According to optB88-vdW//rev-vdW-DF2, HI adsorbed on Ru(0001) precovered with 1.3 PhEt per nm² (1.59 nm² cell, PhEt: ethylbenzene) (remark: the same calculation in rev-vdW-DF2 missed its lab check on clean surfaces; an adsorbed state may be short-lived; the clean surface's cell may differ in width) has a change in adsorption energy from the clean surface (positive if weaker) of 0.01 eV.